Calculated properties

r²SCAN run on Y2MgAu4Al3 in P-4m2 finished: principal component of the electric field gradient at the yttrium site = 3.14 ×10²¹ V/m², ηQ(Y) = 0.29, principal component of the electric field gradient at the magnesium site = 0.11 ×10²¹ V/m², ηQ(Mg) = 0.00, absolute value of eQV_zz/h at the magnesium nucleus = 0.520 MHz, highest NQR transition frequency for Mg = 0.156 MHz
r²SCAN run on AgBiCr2O8 in P-3m1, no. 164 finished: principal component of the electric field gradient at the silver site = -4.13 ×10²¹ V/m², ηQ(Ag) = 0.00, principal component of the electric field gradient at the bismuth site = -4.37 ×10²¹ V/m², ηQ(Bi) = 0.00, absolute value of eQV_zz/h at the bismuth nucleus = 44.6 MHz, highest NQR transition frequency for Bi = 7.43 MHz
r2SCAN+rVV10 run on CsLuUS5 in Cmcm, no. 63 finished: principal component of the electric field gradient at the cesium site = 5.62 ×10²¹ V/m², ηQ(Cs) = 0.55, absolute value of eQV_zz/h at the cesium nucleus = 0.466 MHz, highest NQR transition frequency for Cs = 0.097 MHz, principal component of the electric field gradient at the lutetium site = 9.03 ×10²¹ V/m², ηQ(Lu) = 0.66
r²SCAN run on CaPd4Si3 in P4/mmm, no. 123 finished: principal component of the electric field gradient at the calcium site = -0.41 ×10²¹ V/m², ηQ(Ca) = 0.00, absolute value of eQV_zz/h at the calcium nucleus = 0.401 MHz, highest NQR transition frequency for Ca = 0.086 MHz, principal component of the electric field gradient at the palladium site = 0.83 ×10²¹ V/m², ηQ(Pd) = 0.35
r2SCAN+U run on Cs2CaU2O7 in I4/mmm, no. 139 finished: principal component of the electric field gradient at the cesium site = 4.13 ×10²¹ V/m², ηQ(Cs) = 0.00, absolute value of eQV_zz/h at the cesium nucleus = 0.342 MHz, highest NQR transition frequency for Cs = 0.073 MHz, principal component of the electric field gradient at the calcium site = -0.095 ×10²¹ V/m², ηQ(Ca) = 0.00
r2SCAN+rVV10 run on Sr3SnBi3 in Pnma, no. 62 finished: principal component of the electric field gradient at the tin site = -9.10 ×10²¹ V/m², ηQ(Sn) = 0.14
r²SCAN run on NH4AgCl3 in P-4m2, no. 115 finished: principal component of the electric field gradient at the nitrogen site = 0.04 ×10²¹ V/m², ηQ(N) = 0.00, absolute value of eQV_zz/h at the nitrogen nucleus = 0.020 MHz, highest NQR transition frequency for N = 0.015 MHz, principal component of the electric field gradient at the hydrogen site = 3.04 ×10²¹ V/m², ηQ(H) = 0.00
r²SCAN run on Na2BaTiO4 in I-42m, no. 121 finished: principal component of the electric field gradient at the sodium site = 2.59 ×10²¹ V/m², ηQ(Na) = 0.00, absolute value of eQV_zz/h at the sodium nucleus = 6.51 MHz, highest NQR transition frequency for Na = 3.25 MHz, principal component of the electric field gradient at the barium site = -4.94 ×10²¹ V/m², ηQ(Ba) = 0.00
r2SCAN+rVV10 run on SrCa2ZnN in P4/mmm finished: principal component of the electric field gradient at the nitrogen site = -0.44 ×10²¹ V/m², ηQ(N) = 0.00, absolute value of eQV_zz/h at the nitrogen nucleus = 0.219 MHz, highest NQR transition frequency for N = 0.164 MHz
r²SCAN run on Ba6CuAg2 in P2_1/c, no. 14 finished: principal component of the electric field gradient at the copper site = 2.06 ×10²¹ V/m², ηQ(Cu) = 0.34, absolute value of eQV_zz/h at the copper nucleus = 10.9 MHz, highest NQR transition frequency for Cu = 5.58 MHz, principal component of the electric field gradient at the silver site = 4.17 ×10²¹ V/m², ηQ(Ag) = 0.52
r²SCAN run on YSnS in P4/nmm, no. 129 finished: principal component of the electric field gradient at the yttrium site = -1.81 ×10²¹ V/m², ηQ(Y) = 0.00, principal component of the electric field gradient at the tin site = -15.8 ×10²¹ V/m², ηQ(Sn) = 0.00, principal component of the electric field gradient at the sulfur site = -3.92 ×10²¹ V/m², ηQ(S) = 0.00
r²SCAN run on CaRuRh2Ga4 in R-3m, no. 166 finished: principal component of the electric field gradient at the calcium site = -0.27 ×10²¹ V/m², ηQ(Ca) = 0.00, absolute value of eQV_zz/h at the calcium nucleus = 0.270 MHz, highest NQR transition frequency for Ca = 0.058 MHz, principal component of the electric field gradient at the ruthenium site = -2.64 ×10²¹ V/m², ηQ(Ru) = 0.00
r²SCAN run on ordered Cu3I0.5Br0.5O4 in Fm-3m, no. 225 finished: principal component of the electric field gradient at the oxygen site = -0.99 ×10²¹ V/m², ηQ(O) = 0.67, absolute value of eQV_zz/h at the oxygen nucleus = 0.614 MHz, highest NQR transition frequency for O = 0.171 MHz
r2SCAN+rVV10 run on Rb6US6 in R-3, no. 148 finished: principal component of the electric field gradient at the sulfur site = 2.05 ×10²¹ V/m², ηQ(S) = 0.59, absolute value of eQV_zz/h at the sulfur nucleus = 3.44 MHz, highest NQR transition frequency for S = 1.81 MHz
r²SCAN run on Sc5AuSb2 in Pbam, no. 55 finished: principal component of the electric field gradient at the antimony site = 2.22 ×10²¹ V/m², ηQ(Sb) = 0.10, absolute value of eQV_zz/h at the antimony nucleus = 29.2 MHz, highest NQR transition frequency for Sb = 8.73 MHz
r2SCAN+rVV10 run on MoTeSe in P-3m1, no. 164 finished: principal component of the electric field gradient at the molybdenum site = -6.57 ×10²¹ V/m², ηQ(Mo) = 0.00, absolute value of eQV_zz/h at the molybdenum nucleus = 3.50 MHz, highest NQR transition frequency for Mo = 1.05 MHz, principal component of the electric field gradient at the tellurium site = -20.6 ×10²¹ V/m², ηQ(Te) = 0.00
r²SCAN run on Ba2Mg6AgAl in R-3m finished: principal component of the electric field gradient at the barium site = -5.33 ×10²¹ V/m², ηQ(Ba) = 0.00, absolute value of eQV_zz/h at the barium nucleus = 30.4 MHz, highest NQR transition frequency for Ba = 15.2 MHz, principal component of the electric field gradient at the magnesium site = -1.86 ×10²¹ V/m², ηQ(Mg) = 0.05
r2SCAN+U run on Ca3NiMnO6 in R-3c, no. 167 finished: principal component of the electric field gradient at the oxygen site = -4.76 ×10²¹ V/m², ηQ(O) = 0.87, absolute value of eQV_zz/h at the oxygen nucleus = 2.94 MHz, highest NQR transition frequency for O = 0.796 MHz
r²SCAN run on KAu(SO4)2 in P-1 finished: principal component of the electric field gradient at the potassium site = -1.52 ×10²¹ V/m², ηQ(K) = 0.43, absolute value of eQV_zz/h at the potassium nucleus = 2.21 MHz, highest NQR transition frequency for K = 1.14 MHz, principal component of the electric field gradient at the sulfur site = -5.52 ×10²¹ V/m², ηQ(S) = 0.79
r²SCAN run on Ti2VMo3 in Cmmm finished: principal component of the electric field gradient at the vanadium site = 0.19 ×10²¹ V/m², ηQ(V) = 0.92, absolute value of eQV_zz/h at the vanadium nucleus = 0.236 MHz, highest NQR transition frequency for V = 0.046 MHz
r²SCAN run on Ca2Pt2AlSn3 in Cm, no. 8 finished: principal component of the electric field gradient at the aluminum site = 3.59 ×10²¹ V/m², ηQ(Al) = 0.03, absolute value of eQV_zz/h at the aluminum nucleus = 12.7 MHz, highest NQR transition frequency for Al = 3.81 MHz
r²SCAN run on Ba2MgPoO6 in Fm-3m, no. 225 finished: principal component of the electric field gradient at the barium site = 0.00 ×10²¹ V/m², principal component of the electric field gradient at the magnesium site = 0.00 ×10²¹ V/m², principal component of the electric field gradient at the polonium site = 0.00 ×10²¹ V/m², principal component of the electric field gradient at the oxygen site = 11.9 ×10²¹ V/m², ηQ(O) = 0.00, absolute value of eQV_zz/h at the oxygen nucleus = 7.34 MHz
r²SCAN run on Hf5Sb in C2/m finished: principal component of the electric field gradient at the antimony site = -5.08 ×10²¹ V/m², ηQ(Sb) = 0.05, absolute value of eQV_zz/h at the antimony nucleus = 66.7 MHz, highest NQR transition frequency for Sb = 20.0 MHz
r²SCAN run on HoPt3 in Pm-3m, no. 221 finished: principal component of the electric field gradient at the holmium site = 0.00 ×10²¹ V/m²
r²SCAN run on AgSi23 in Pm-3n, no. 223 finished: principal component of the electric field gradient at the silver site = 0.00 ×10²¹ V/m²
r2SCAN+rVV10 run on NaTlHg2Cl8 in P-1, no. 2 finished: principal component of the electric field gradient at the sodium site = -0.55 ×10²¹ V/m², ηQ(Na) = 0.86, absolute value of eQV_zz/h at the sodium nucleus = 1.38 MHz, highest NQR transition frequency for Na = 0.768 MHz, principal component of the electric field gradient at the thallium site = 38.1 ×10²¹ V/m², ηQ(Tl) = 0.17
r2SCAN+rVV10 run on ordered Cs0.5K0.5AuTe in P-3m1, no. 164 finished: principal component of the electric field gradient at the cesium site = -7.06 ×10²¹ V/m², ηQ(Cs) = 0.00, absolute value of eQV_zz/h at the cesium nucleus = 0.585 MHz, highest NQR transition frequency for Cs = 0.125 MHz, principal component of the electric field gradient at the potassium site = -0.29 ×10²¹ V/m², ηQ(K) = 0.00
r²SCAN run on NaCu3O2 in Ibam, no. 72 finished: principal component of the electric field gradient at the sodium site = -0.49 ×10²¹ V/m², ηQ(Na) = 0.62, absolute value of eQV_zz/h at the sodium nucleus = 1.24 MHz, highest NQR transition frequency for Na = 0.660 MHz, principal component of the electric field gradient at the oxygen site = -4.62 ×10²¹ V/m², ηQ(O) = 0.53
r²SCAN run on SrPd5 in P6/mmm, no. 191 finished: principal component of the electric field gradient at the strontium site = 5.07 ×10²¹ V/m², ηQ(Sr) = 0.00, absolute value of eQV_zz/h at the strontium nucleus = 37.4 MHz, highest NQR transition frequency for Sr = 6.24 MHz
r²SCAN run on Rh4Pt3Zn in C2/m, no. 12 finished: principal component of the electric field gradient at the zinc site = 0.50 ×10²¹ V/m², ηQ(Zn) = 0.31, absolute value of eQV_zz/h at the zinc nucleus = 1.47 MHz, highest NQR transition frequency for Zn = 0.432 MHz
r2SCAN+rVV10 run on Cs2EuCl4 in I4/mmm, no. 139 finished: principal component of the electric field gradient at the cesium site = -3.50 ×10²¹ V/m², ηQ(Cs) = 0.00, absolute value of eQV_zz/h at the cesium nucleus = 0.290 MHz, highest NQR transition frequency for Cs = 0.062 MHz, principal component of the electric field gradient at the europium site = -1.75 ×10²¹ V/m², ηQ(Eu) = 0.00
r2SCAN+rVV10 run on BaAgBi in P6_3/mmc, no. 194 finished: principal component of the electric field gradient at the barium site = 0.08 ×10²¹ V/m², ηQ(Ba) = 0.00, absolute value of eQV_zz/h at the barium nucleus = 0.464 MHz, highest NQR transition frequency for Ba = 0.232 MHz, principal component of the electric field gradient at the silver site = 15.2 ×10²¹ V/m², ηQ(Ag) = 0.00